Simulation summary

Q: What does DFT-HSE06 give for orthorhombic ZrPd₂Si₂(010) surface [Cmc2₁] (16.8 Å thick film)?
A: The near-Fermi-level density of states (DOS, window half-width ≈ 0.2 eV) is 0.339 states/eV per atom.

Q: What does rVV10 give for a sheet of ZrTe2 [R-3m] (4 layers)?
A: The near-Fermi-level density of states (DOS, window half-width ≈ 0.2 eV) is 0.302 states/eV per atom.